crystal & symmetry & case & theory & remark & result \\
\hline
Hf2ZrIrAu2Al3 & Amm2 & - & PBEsol & - & formation energy from the elements -0.77 eV atom⁻¹ \\
tetragonal La$_2$MgP$_2$(101) surface & P4/mbm & t$_{film}$ = 10.6 Å & r²SCAN+SOC & - & conduction band minimum below the vacuum level 2.97 eV \\
tetragonal SnAu$_2$BaSb & I$\bar{4}$m2 & neutral vacant Sb site (Va$_\text{Sb}$), 25 atoms per supercell & PBEsol & - & DOS within ~0.4 eV of E$_F$ 0.462 states/eV per atom \\
triclinic Mo$_4$TaSe$_{10}$ & P1 & - & r²SCAN+D3(BJ) & - & DOS within ~0.4 eV of E$_F$ 0.355 states/eV per atom \\
orthorhombic Al$_2$MgO$_4$ & Cmcm & Mg-site Ni (Ni$_\text{Mg}$), 1/6 substitution & SCAN+rVV10 & doubtful: it includes the strain energy of another functional's geometry & energy of substitution 3.97 eV \\
monoclinic ordered Ge$_{0.5}$Si$_{0.5}$O$_2$(001) surface & P2$_1$/c & t$_{film}$ = 7.0 Å & PBEsol & - & IP 7.22 eV \\
Sb4SeTe5 & P2/m & - & r²SCAN+rVV10 & doubtful: it includes the strain energy of another functional's geometry & formation energy from the elements -0.16 eV atom⁻¹ \\
HfTiAuN & Cmcm & (001) surface, 8.6 Å film & r2SCAN & - & E$_{vac}$ − E$_F$ 3.90 eV \\
tetragonal LaMg$_4$Ba$_3$(110) surface & P4/mmm & t$_{film}$ = 14.6 Å & r2SCAN & - & mean nearest-neighbour distance 3.546 angstrom; separation of the film's two opposite outermost atomic planes 12.59 angstrom; minimum atomic pair distance r$_{min}$ 3.290 angstrom \\
hexagonal BiTeCl & P6$_3$mc & 2D form, 3-layer & PET-OMAD-S+D3(BJ) (machine-learned potential) & - & cleavage energy 0.51 J/m^2 \\
rhombohedral Pb$_4$Mg$_3$S$_7$ & R$\bar{3}$m & neutral vacant Mg site (Va$_\text{Mg}$) (site 2 of 2), 42 atoms per supercell & r2SCAN & - & computed largest gap near E$_F$ 0.535 eV; computed E$_{gap}$ (HOMO-LUMO) 0.000 eV \\
hexagonal MnZr$_6$Si$_2$ & P$\bar{6}$2m & - & HSE06 & - & formation energy from the elements -0.29 eV atom⁻¹ \\
monoclinic Sn$_3$Au$_3$Ca & P2$_1$/m & - & r²SCAN+SOC & doubtful: it includes the strain energy of another functional's geometry & formation energy from the elements -0.35 eV atom⁻¹ \\
rhombohedral AuPd$_3$Mg$_4$(11$\bar{2}$0) surface & R$\bar{3}$m & t$_{film}$ = 11.2 Å & GAM & - & E$_{vac}$ − E$_F$ 3.94 eV \\
monoclinic AlNaSe$_2$ & C2/m & neutral vacant Se site (Va$_\text{Se}$) (4-fold site), 32 atoms per supercell & DD-PBE0 & - & computed largest gap near E$_F$ 3.748 eV; computed E$_{gap}$ (HOMO-LUMO) 3.748 eV \\
hexagonal Ru$_7$Mo(11$\bar{2}$0) surface & P$\bar{6}$m2 & t$_{film}$ = 5.4 Å & r²SCAN+SOC & - & DOS within ~0.2 eV of E$_F$ 1.319 states/eV per atom \\
Sn3GeSi2 & I-4m2 & neutral Sn-on-Ge antisite, 30-atom cell & r2SCAN & - & computed largest gap near E$_F$ 0.569 eV; computed E$_{gap}$ (HOMO-LUMO) 0.569 eV \\
BaAu2SnS4 & I222 & - & HSE06 & - & computed energy band gap 1.86 eV \\
monoclinic Pb$_3$S$_2$Te(010) surface & C2/c & t$_{film}$ = 13.0 Å & LAK & - & IP 4.82 eV \\
monoclinic Ga$_5$Zn$_2$Ag$_4$(001) surface & C2/m & t$_{film}$ = 12.6 Å & PBEsol & - & DOS within ~0.2 eV of E$_F$ 0.311 states/eV per atom \\
AgGaTe2 & P21/c & (100) surface, 7.6 Å film & BEEF-vdW & - & IP 5.19 eV \\
wurtzite LiBr(10$\bar{1}$0) surface & - & t$_{film}$ = 3.6 Å & PBEsol & - & IP 7.22 eV \\
tetragonal Al$_3$Ni$_2$Ru(101) surface & P4/mmm & t$_{film}$ = 8.4 Å & BLYP & doubtful: it includes the strain energy of another functional's geometry & γ$_{surf}$ 1.90 J/m^2 \\
trigonal Pd$_3$Ti$_2$Te$_8$Se$_2$ & P3m1 & - & v2-sregTM & - & DOS within ~0.4 eV of E$_F$ 0.595 states/eV per atom \\
Y3As2Bi & P-3m1 & (10-10) surface, 3.6 Å film & WC & doubtful: it includes the strain energy of another functional's geometry & γ$_{surf}$ 1.46 J/m^2 \\
tetragonal Ti$_2$C & I4$_1$/amd & Ti-site Ta (Ta$_\text{Ti}$), 1/16 substitution & r²SCAN+SOC & - & DOS within ~0.4 eV of E$_F$ 0.496 states/eV per atom \\
Ba5Ca & P-62m & - & PBEsol & - & DOS within ~0.4 eV of E$_F$ 1.616 states/eV per atom; G$_{VRH}$ 5.48 GPa; Young's modulus E in the Hill approximation 13.77 GPa; elastic constant C$_{11}$ 17.69 GPa; elastic constant C$_{12}$ 10.66 GPa; elastic constant C$_{13}$ 1.08 GPa \\
IrAl$_{3}$ & P6$_{3}$/mmc & Bi-on-Ir substitution, x_Bi = 5.56% & HSE06 & - & DOS within ~0.4 eV of E$_F$ 0.188 states/eV per atom \\
tetragonal InAu$_2$Ti$_3$ & P4/mmm & neutral Ti-on-In antisite (Ti$_\text{In}$), 24 atoms per supercell, pure elements as reference & r2SCAN & - & defect formation energy 0.41 eV \\
AlMn$_2$O$_6$ & - & (10$\bar{1}$0)-oriented slab, film thickness ~8 Å, plane indexed on the ordered lattice & PBEsol+DMFT & - & maximum dynamically screened moment of a d shell in the paramagnetic state 2.809 Bohr magnetons; largest instantaneous d-shell magnetic moment 3.045 Bohr magnetons \\
Ag4CuIn & P3m1 & (11-20) surface, 7.3 Å film & r2SCAN & - & γ$_{surf}$ 0.74 J/m^2 \\
cubic MnRbCsI$_6$ & F$\bar{4}$3m & - & WC & - & G$_{VRH}$ 5.15 GPa; Young's modulus E in the Hill approximation 14.16 GPa; frequency of the highest optical mode at Γ in the computed cell 211.9 cm-1; largest single-site spin moment (m$_{max}$) 3.230 Bohr magnetons; Poisson's ratio (Voigt–Reuss–Hill average) 0.375 \\